AlGaSb2 [P3m1] by r²SCAN+D3(BJ) (remark: doubtful: it includes the strain energy of another functional's geometry) => energy of mixing from AlSb and GaSb in the P63mc structure 2.780 meV/atom